At the transition-state theory on rev-vdW-DF2//r2SCAN+rVV10 level, the reaction Ru(tmm)(CO)3 → Ru(tmm)(CO)2* + CO* (Ru(tmm)(CO)3 = tricarbonyl(trimethylenemethane)ruthenium) at a full inhibitor layer of FC6H4NH2 (bound by FC6H4NH2 → C6H5NF* + ½ H2; 2.5 per nm²) on clean (0001) surface of ruthenium (supercell area 1.57 nm², p_gas = 10 Pa) (remark: not checked against measurements; from a constrained structure, not a true saddle; the inhibitors move aside, over an unknown barrier; the top may be a constrained point on the way into the layer; with estimated vibrations) shows a common logarithm of the forward reaction rate coefficient (per second, from the adsorbed state) at 250 °C of -5.4.

At the transition-state theory on rev-vdW-DF2//r2SCAN+rVV10 level, the reaction Hf(MeCp)2Me(OMe) → Hf(MeCp)2(OMe)* + Me* (Hf(MeCp)2Me(OMe) = methoxo(methyl)bis(methylcyclopentadienyl)hafnium) on bare NiAl(110) (0.92 nm² cell, gas at 10 Pa) (remark: this method missed its lab check on sticking probabilities; with estimated vibrations) shows a common logarithm of the forward reaction rate coefficient (per second, from the adsorbed state) at 250 °C of 1.0.

At the transition-state theory on rev-vdW-DF2//r2SCAN+rVV10 level, the reaction Cl* + MoF6 → F* + MoF5Cl on β-Si₃N₄(0001) slab with surface densities of 6.0 nm⁻² for Cl and 6.0 nm⁻² for NH (supercell area 1.50 nm², p_gas = 10 Pa) (remark: this method missed its lab check on sticking probabilities; with estimated vibrations) shows a common logarithm of the forward reaction rate coefficient (per second, from the adsorbed state) at 250 °C of -5.9.

According to transition-state theory on rev-vdW-DF2//r2SCAN+rVV10, the reaction Ru(chd)(CO)3 → Ru(chd)(CO)2* + CO* (Ru(chd)(CO)3 = tricarbonyl(1,3-cyclohexadiene)ruthenium) on clean (0001) surface of cobalt (supercell area 0.84 nm², p_gas = 10 Pa) (remark: this method missed its lab check on sticking probabilities; a lower path may exist; a structure isn't fully relaxed) has a common logarithm of the forward reaction rate coefficient (per second, from the adsorbed state) at 250 °C of 11.8.

At the transition-state theory on optB88-vdW//r2SCAN+rVV10 level, the reaction HfCl4 → HfCl3* + Cl* at a full inhibitor layer of acetone (bound by acetone → C3H5O* + ½ H2; 4.7 per nm²) on clean (110) surface of tungsten (supercell area 1.48 nm², p_gas = 10 Pa) (remark: not checked against measurements; from a constrained structure, not a true saddle; the top may be a constrained point on the way into the layer; with estimated vibrations) shows a common logarithm of the forward reaction rate coefficient (per second, from the adsorbed state) at 250 °C of 8.3.

At the transition-state theory on ωB97M-V//r2SCAN+rVV10 level, the reaction O-[C6H15Si]* + Ru(EtCp)2 → O-Ru(EtCp)* + [C6H15Si]EtCp (Ru(EtCp)2 = bis(ethylcyclopentadienyl)ruthenium) at a full inhibitor layer of (tert-butyl)(dimethylamino)dimethylsilane (bound by SiMe2(tBu)(NMe2) + H* → SiC6H15* + C2H7N; 2.1 per nm²) on amorphous SiO₂ film surface with an areal OH density of 4.1/nm² (supercell area 1.45 nm², p_gas = 10 Pa) (remark: not checked against measurements; from a constrained structure, not a true saddle; one patch of a glass that a learned potential made; the slab has a lower form; with estimated vibrations) shows a common logarithm of the forward reaction rate coefficient (per second, from the adsorbed state) at 250 °C of -50.2.

At the transition-state theory on ωB97M-V//r2SCAN+rVV10 level, the reaction Ru(tmm)(CO)3 → Ru(tmm)(CO)2* + CO (Ru(tmm)(CO)3 = tricarbonyl(trimethylenemethane)ruthenium) on Si-OH/Ge-H-terminated Si₀.₅Ge₀.₅(100), every dimer having OH on its Si and H on its Ge, on alternate sides of the row (supercell area 1.22 nm², p_gas = 10 Pa) (remark: r2SCAN+rVV10 missed its lab check on sticking probabilities; one random arrangement of the alloy; with estimated vibrations) shows a common logarithm of the forward reaction rate coefficient (per second, from the adsorbed state) at 250 °C of -2.8.

According to transition-state theory on optB88-vdW//r2SCAN+rVV10, the reaction [C4H9S]* + RuCpEt(CO)2 → Et* + [C4H9S]Ru(C5H5)(CO)2 (RuCpEt(CO)2 = dicarbonyl(cyclopentadienyl)(ethyl)ruthenium) at a full inhibitor layer of butanethiol (bound by BuSH → C4H9S* + ½ H2; 6.1 per nm²) on clean (111) surface of copper (supercell area 1.48 nm², p_gas = 10 Pa) (remark: not checked against measurements; a surface atom is drawn up, over an unknown barrier; an inhibitor lifts off the surface, over an unknown barrier; from a constrained structure, not a true saddle; with estimated vibrations) has a common logarithm of the forward reaction rate coefficient (per second, from the adsorbed state) at 250 °C of -31.2.

At the transition-state theory on optB88-vdW//r2SCAN+rVV10 level, the reaction O-H* + Hf(OiPr)4 → O-Hf(OiPr)3* + iPrOH (Hf(OiPr)4 = tetraisopropoxohafnium) at a full inhibitor layer of (dimethylamino)trimethylsilane (bound by SiMe3(NMe2) + H* → SiC3H9* + C2H7N; 2.5 per nm²) on amorphous HfO₂ film surface with an areal OH density of 6.7/nm² (supercell area 1.19 nm², p_gas = 10 Pa) (remark: not checked against measurements; a surface atom is drawn up, over an unknown barrier; crowded by its periodic images; from a constrained structure, not a true saddle; one patch of a glass that a learned potential made; the top may be a constrained point on the way into the layer; with estimated vibrations) shows a common logarithm of the forward reaction rate coefficient (per second, from the adsorbed state) at 250 °C of 0.6.

According to transition-state theory on HSE06-D3(BJ)//r2SCAN+rVV10, the reaction Ru(dmbd)(CO)2* + H2 → RuH(CO)2(dmbd·H)* on wurtzite CoO(0001) with 5.7 bridging OH per nm² (a model of cobalt's native oxide), carrying the product of Ru(dmbd)(CO)3 → Ru(dmbd)(CO)2* + CO (supercell area 1.40 nm², p_gas = 10 Pa) (remark: not checked against measurements) has a common logarithm of the forward reaction rate coefficient (per second, from the adsorbed state) at 250 °C of -2.0.

At the transition-state theory on rev-vdW-DF2//r2SCAN+rVV10 level, the reaction Ru(tmm)(CO)3 → Ru(tmm)(CO)3* (between the inhibitors; Ru(tmm)(CO)3 = tricarbonyl(trimethylenemethane)ruthenium) at a full inhibitor layer of pyridine (bound by pyridine → C5H4N* + ½ H2; 4.2 per nm²), less one molecule per cell, on bare Pt(111) (1.67 nm² cell, gas at 10 Pa) (remark: not checked against measurements; from a constrained structure, not a true saddle; the inhibitors move aside, over an unknown barrier; the top may be a constrained point on the way into the layer; with estimated vibrations) shows a common logarithm of the forward reaction rate coefficient (per second, from the adsorbed state) at 250 °C of 1.9.

At the transition-state theory on rev-vdW-DF2//r2SCAN+rVV10 level, the reaction Ru(EtCp)(NC4H4) → C11H12NRu* + H* (by C-H scission, on the surface's metal atoms; Ru(EtCp)(NC4H4) = (ethylcyclopentadienyl)(pyrrolyl)ruthenium) on bare TiN(100) (1.16 nm² cell, gas at 10 Pa) (remark: this method missed its lab check on sticking probabilities; a lower, reacted state exists; a structure isn't fully relaxed) shows a common logarithm of the forward reaction rate coefficient (per second, from the adsorbed state) at 250 °C of 3.8.

According to transition-state theory on rev-vdW-DF2//r2SCAN+rVV10, the reaction MoCp2H2 → MoH(C5H5)2* + H* (MoCp2H2 = bis(cyclopentadienyl)dihydridomolybdenum) on amorphous Ta₂O₅ film surface with an areal OH density of 4.7/nm² (supercell area 1.27 nm², p_gas = 10 Pa) (remark: this method missed its lab check on sticking probabilities; one patch of a glass that a learned potential made; the slab has a lower form; with estimated vibrations) has a common logarithm of the forward reaction rate coefficient (per second, from the adsorbed state) at 250 °C of -2.8.

At the transition-state theory on optB88-vdW//r2SCAN+rVV10 level, the reaction Hf(NMe2)4 → Hf(NMe2)3* + NMe2* (Hf(NMe2)4 = tetrakis(dimethylamido)hafnium) at a full inhibitor layer of aniline (bound by aniline → C6H6N* + ½ H2; 3.9 per nm²), less one molecule per cell, on bare cubic TaN(100), distorted (supercell area 1.54 nm², p_gas = 10 Pa) (remark: not checked against measurements; a structure isn't fully relaxed; an upper limit; from a constrained structure, not a true saddle; its electronic state is in doubt; the ideal slab's distortion is peculiar to this cell; the true top may be higher; with estimated vibrations) shows a common logarithm of the forward reaction rate coefficient (per second, from the adsorbed state) at 250 °C of -22.7.

According to transition-state theory on rev-vdW-DF2//r2SCAN+rVV10, the reaction Ru(acac)2(CO)2 → Ru(acac)(CO)2* + acac* (opening one of the surface's Si-Si bonds; Ru(acac)2(CO)2 = bis(acetylacetonato)dicarbonylruthenium) on H-passivated Si(100)-2×1 with each dimer atom bonded to one H (supercell area 2.36 nm², p_gas = 10 Pa) (remark: this method missed its lab check on sticking probabilities; a higher saddle may lie on the way; a lower path may exist; the saddle may be that of another motion; with estimated vibrations) has a common logarithm of the forward reaction rate coefficient (per second, from the adsorbed state) at 250 °C of -2.3.

At the transition-state theory on HSE06-D3(BJ)//r2SCAN+rVV10 level, the reaction GeCl4 → GeCl3* + Cl* (with one of the surface's OH pulled off it and onto the Ge, so that the unit has no bond to the surface) on amorphous Al₂O₃ film surface with an areal OH density of 7.2/nm² (supercell area 1.11 nm², p_gas = 10 Pa) (remark: r2SCAN+rVV10 missed its lab check on sticking probabilities; a lower path may exist; includes a surface proton's move; one patch of a glass that a learned potential made; the saddle may be that of another motion; the slab has a lower form; with estimated vibrations) shows a common logarithm of the forward reaction rate coefficient (per second, from the adsorbed state) at 250 °C of 4.3.